Simulation summary

## Sn₆BiAs₃ (#166)
PBEsol results
volume per atom: 31.5 A^3/atom

## RuTa2NbO8 (Cmmm)
LDA results
formation energy from the elements: -2.67 eV per atom

## CaZrSn2Si2 (Imm2)
PBE results
unit-cell edge length a: 3.685 Å
b-axis lattice constant: 3.834 Å
lattice parameter c: 20.25 Å
density ρ: 4.932 g/cm³
nearest-neighbor distance averaged over all atoms: 2.746 Å

## Ta₃Al₅ (#47)
BLYP results
theoretical band-gap energy: 0.00 eV

## CuMgS₂ (#12)
PBEsol results
average nearest-neighbor distance at the 6-coordinate Mg site: 2.585 Å

## CdHgSSe (#160), uniaxial [0001] strain of +2.4%
Stillinger-Weber (force field) results
energy difference ΔE with respect to the unstrained lattice: 3.841 meV atom⁻¹
σ_uniaxial (tensile > 0): 1.957 GPa

## ordered Ta₀.₅Nb₀.₅O₂ (#47)
LAK results
DOS within ~0.4 eV of E_F: 0.357 states/eV per atom

## Hg₂ZnTe₃ (#44)
LDA results
formation energy from the elements: -0.22 eV per atom